First-principles data

Calculations on triclinic Nb<sub>2</sub>O<sub>11</sub>Sr<sub>6</sub> [No. 1] with HSE06 hybrid DFT yield a calculated E<sub>g</sub> (direct) of 4.41 eV.
With HSE06 hybrid DFT, we obtain for Sc7AlO12 [R-3] a calculated E<sub>g</sub> (direct) of 6.33 eV and a calculated density of 3.89 g/cm3.
With HSE06 hybrid DFT, we obtain for orthorhombic CdO<sub>6</sub>Pt<sub>3</sub> [No. 65] a calculated E<sub>g</sub> (direct) of 1.21 eV.
Measurements on WS2 (P63/mmc) find a smallest direct gap of 2.0 eV (300 K, A exciton transition energy, exciton binding not added). Calculations on hexagonal tungsten disulfide (WS<sub>2</sub>) [No. 190] with HSE06 hybrid DFT yield a calculated E<sub>g</sub> (direct) of 1.97 eV.